First-principles data

| Formula | Space group | Case | Theory | Remark | Substitution energy [eV] |
|---|---|---|---|---|---|
| Ga2Li3 | R-3m | Al on the Ga site, 1 in 14 | DFT (PBEsol) | - | 0.36 |
| rock-salt hafnium(IV) carbide | - | S on the C site, 1 in 27 | DFT (PBE) | - | -0.66 |
| Ca3Ag3P2Bi | P3 | Se on the P site (next to 3 Ag and 6 Ca), 1 in 6 | PET-OMAD-S (machine-learned potential) | - | -0.59 |
| Pb4SSe3 | R-3m | Sb on the Se site (site 1 of 2), 1 in 12 | PET-OMat-S (machine-learned potential) | - | 1.76 |
| MoSTe | P-3m1 | Se on the Te site, 1 in 8 | DFT (PBE) | doubtful: it includes the strain energy of another functional's geometry | -0.78 |
| C14 Os2Y | - | Hf on the Y site, 1 in 12 | rev-vdW-DF2 | doubtful: it includes the strain energy of another functional's geometry | -0.12 |
| AlGaO3 | - | Zn on the Ga site in a sheet, 1 in 7 | MACE-MPA-0 (machine-learned potential) | - | 0.86 |
| Ti2Zr2HfN5 | Cm | O on the N site (next to 1 Hf, 1 Ti and 4 Zr), 1 in 15 | r²SCAN+D3(BJ)-ATM | doubtful: it includes the strain energy of another functional's geometry | -1.48 |
| Sn2PbZn3P6 | P-4m2 | Se on the P site (site 2 of 3), 1 in 12 | PBE+D3(BJ) | doubtful: it includes the strain energy of another functional's geometry | 0.02 |
| Al2In5P6As | Imm2 | Zn on the Al site (next to 4 P), 1 in 4 | WC | doubtful: it includes the strain energy of another functional's geometry | 1.40 |
| MoWS4 | P-6m2 | Al substituting for W, under +1.6% of biaxial strain in the (0001) plane, 1 in 4 | PET-OMat-S (machine-learned potential) | doubtful: it includes the strain energy of another functional's geometry | 2.41 |
| C15 Zn2Zr | Fd-3m | Cd on the Zn site, 1 in 16 | r2SCAN meta-GGA | - | 0.61 |
| β-cobalt metal | - | substitutional Ru atom, 1 in 27 | MACE-MPA-0 (machine-learned potential) | - | 0.71 |
| Sn2SSe3 | P3m1 | P on the S site, 1 in 4 | DFT-LDA | doubtful: it includes the strain energy of another functional's geometry | 1.56 |
| YCo2B2 | I4/mmm | Fe substituting for Co, 1 in 10 | r2SCAN meta-GGA | doubtful: it includes the strain energy of another functional's geometry | 0.56 |
| TaNbCr4 | F-43m | Mn substituting for Ta, 1 in 4 | optB88-vdW | - | 0.87 |
| BiAl3AsSb | P3m1 | Zn on the Al site (next to 1 As and 3 Sb), 1 in 12 | TPSS | doubtful: it includes the strain energy of another functional's geometry | 0.51 |
| RuReTi2 | Fm-3m | W on the Re site, 1 in 8 | DFT (PBE) | - | 1.11 |
| CaHF (calcium fluoride hydride) | F-43m | La on the Ca site, 1 in 8 | WC | - | 1.50 |
| Ge3Si5 | P1 | Ga on the Ge site (site 1 of 3), 1 in 12 | DFT (PBE) | - | 0.50 |
| In2Al2P3As | Pm | Se substituting for As, 1 in 4 | r2SCAN meta-GGA | doubtful | 0.30 |
| Ge3As4 | I-43d | Ce on the Ge site, 1 in 12 | PBE+rVV10L | doubtful: it includes the strain energy of another functional's geometry | -2.22 |
| CsCl-type HgLi | Pm-3m | Pb on the Hg site, 1 in 16 | optB88-vdW | - | 0.27 |
| ZnMgCl4 | C2/m | Bi on the Mg site, under +1.6% of biaxial strain in the (100) plane ({0001} on the underlying hexagonal axes), 1 in 6 | PBE+D3(BJ) | - | 4.89 |